[DFT-r2SCAN] Ni4SrGeP2 in P4/mmm, tetragonal: magnitude of C_Q(Ni) = 3.45 MHz, position of the highest-frequency peak in the nickel NQR spectrum = 1.83 MHz, V_zz(Ge) = 0.28 ×10²¹ V/m², EFG asymmetry parameter η at the Ge site = 0.00, magnitude of C_Q(Ge) = 1.32 MHz, position of the highest-frequency peak in the germanium NQR spectrum = 0.219 MHz
[r2SCAN+rVV10] ReCs2Br5F in I4mm, tetragonal: magnitude of C_Q(Re) = 640 MHz, position of the highest-frequency peak in the rhenium NQR spectrum = 192 MHz, V_zz(F) = 11.5 ×10²¹ V/m², EFG asymmetry parameter η at the F site = 0.00
[DFT-r2SCAN] LaAl2CmO6 in Imm2, orthorhombic: magnitude of C_Q(Al) = 0.363 MHz, position of the highest-frequency peak in the aluminum NQR spectrum = 0.105 MHz
[DFT-r2SCAN] γ-titanium monohydride in P42/mmc, tetragonal: magnitude of C_Q(H) = 0.0087 MHz, position of the highest-frequency peak in the hydrogen NQR spectrum = 0.0065 MHz